Computed values

| compound | space group | functional | result | expt. |
|---|---|---|---|---|
| VMg4O5 | I4/m | r2SCAN+U+rVV10 | density 4.02 g/cm³; energy above competing phases 11 meV/atom | - |
| dichromium carbide | Pbcn | GGA-PBEsol | density 6.74 g/cm³; energy above competing phases 32 meV/atom; states at Fermi level 0.82 per eV per atom | - |
| Au3Zr5 | P4/mmm | r²SCAN | density 10.44 g/cm³; energy above competing phases 24 meV/atom; cohesive energy 5.30 eV/atom; states at Fermi level 0.60 per eV per atom | - |
| Al2GeTe | I-42d | r²SCAN | density 3.94 g/cm³; energy above competing phases -5 meV/atom; cohesive energy 3.60 eV/atom | - |
| CdIn2SnAs4 | I-42m | r²SCAN | density 5.55 g/cm³; energy above competing phases 1 meV/atom; cohesive energy 2.87 eV/atom; states at Fermi level 0.00 per eV per atom | - |
| YSb3S6 | P21/m | r2SCAN+rVV10 | density 4.55 g/cm³; energy above competing phases 46 meV/atom; cohesive energy 3.92 eV/atom | - |
| FeMnY2O6 | P21/c | r²SCAN | density 5.71 g/cm³; energy above competing phases 14 meV/atom; cohesive energy 6.23 eV/atom | - |
| strontium gallate | C2 | r²SCAN | density 4.74 g/cm³; energy above competing phases 25 meV/atom; cohesive energy 5.09 eV/atom | - |
| MnLaB | P4/nmm | r²SCAN | density 5.80 g/cm³; energy above competing phases 74 meV/atom; cohesive energy 4.69 eV/atom; states at Fermi level 0.50 per eV per atom | - |
| VY3O6 | R-3 | r2SCAN+U | density 5.05 g/cm³; energy above competing phases 22 meV/atom | - |
| TlGaSe2 | I4/mcm | r²SCAN | density 6.72 g/cm³; energy above competing phases 11 meV/atom; cohesive energy 3.18 eV/atom | density = 6.72 g/cm³ (TlSe type, high-pressure form II, directly measured density) |
| K2PdAs2 | Cmcm | r²SCAN | density 3.94 g/cm³; energy above competing phases -75 meV/atom; cohesive energy 2.94 eV/atom | - |
| TiHf4N4 | I4/m | r²SCAN | density 12.13 g/cm³; energy above competing phases 53 meV/atom; cohesive energy 7.19 eV/atom; states at Fermi level 0.40 per eV per atom | - |
| MoNa2F6 | P-31m | r2SCAN+U | density 3.52 g/cm³; energy above competing phases 11 meV/atom | - |
| RhBa2Ge | P21/m | r²SCAN | density 5.94 g/cm³; energy above competing phases 68 meV/atom; cohesive energy 3.89 eV/atom; states at Fermi level 0.53 per eV per atom | - |
| Ni4Hf3As4 | Pm | r²SCAN | density 10.23 g/cm³; energy above competing phases 6 meV/atom; cohesive energy 5.26 eV/atom; states at Fermi level 0.14 per eV per atom | - |
| Fe3Zr | P63/mmc | r²SCAN | density 7.51 g/cm³; energy above competing phases 24 meV/atom; cohesive energy 5.05 eV/atom; states at Fermi level 0.50 per eV per atom | - |
| Cs2SiP2 | Ibam | r²SCAN | density 3.54 g/cm³; energy above competing phases -118 meV/atom; cohesive energy 3.19 eV/atom | - |
| scheelite-type potassium pertechnetate | - | r²SCAN | density 3.31 g/cm³; energy above competing phases -157 meV/atom; cohesive energy 4.93 eV/atom | - |
| Pt2Fe3 | I4/mmm | r²SCAN | density 13.58 g/cm³; energy above competing phases 26 meV/atom; cohesive energy 5.33 eV/atom; states at Fermi level 0.55 per eV per atom | - |
| AlIn2AsSe3 | Cm | r2SCAN+rVV10 | density 4.84 g/cm³; energy above competing phases 52 meV/atom; cohesive energy 3.54 eV/atom | - |
| WScO4 | P2/c | r2SCAN+U | density 7.08 g/cm³; energy above competing phases 35 meV/atom | - |
| Fe2W Laves phase | - | r²SCAN | density 12.68 g/cm³; energy above competing phases 133 meV/atom; cohesive energy 5.63 eV/atom; states at Fermi level 0.66 per eV per atom | - |
| KTe3O6F | R-3 | r2SCAN+rVV10 | density 5.07 g/cm³; energy above competing phases -8 meV/atom; cohesive energy 3.87 eV/atom | - |
| ordered Cs0.75Na0.25Pb | Cmcm | r²SCAN | density 5.74 g/cm³; energy above competing phases -17 meV/atom; cohesive energy 2.20 eV/atom | - |
| D024 Pd3Ti | - | r²SCAN | density 10.33 g/cm³; energy above competing phases -83 meV/atom; cohesive energy 4.90 eV/atom; states at Fermi level 0.31 per eV per atom | - |
| MgCu2SiTe3S | Cm | r2SCAN+rVV10 | density 4.97 g/cm³; energy above competing phases 88 meV/atom; cohesive energy 3.59 eV/atom | - |
| La2LiCsS4 | Cmcm | r2SCAN+rVV10 | density 4.07 g/cm³; energy above competing phases -5 meV/atom; cohesive energy 5.08 eV/atom | - |
| HgAg2GeSe3S | Pmn21 | r2SCAN+rVV10 | density 6.27 g/cm³; energy above competing phases 14 meV/atom; cohesive energy 3.03 eV/atom | - |
| Ir2Si3 | R-3c | r²SCAN | density 9.40 g/cm³; energy above competing phases 252 meV/atom; cohesive energy 6.08 eV/atom; states at Fermi level 0.53 per eV per atom | - |
| Fe2Y2Ba4O11 | Pmc21 | r²SCAN | density 5.66 g/cm³; energy above competing phases 3 meV/atom; cohesive energy 5.81 eV/atom | - |
| CsTa(PO4)2 | P-3 | r2SCAN+rVV10 | density 4.33 g/cm³; energy above competing phases -23 meV/atom; cohesive energy 5.97 eV/atom | - |